Simulation summary

formula & space group & case & theory & remark & heat of solution without zero-point correction [eV] & heat of solution with the ZPE correction calculated in r2SCAN [eV] \\
\hline
Al3 Ni2 & P-3m1 & V_Al–F complex, the lowest of the inequivalent Al sites, F next to 2 Al, one Ni atom moved from its own site to a site of Al, including the vacancy's formation, F taken from F2 gas, removed Al referred to the pure element & PBEsol on rescaled r2SCAN geometries & not checked against measurements & -0.08 & -0.06 \\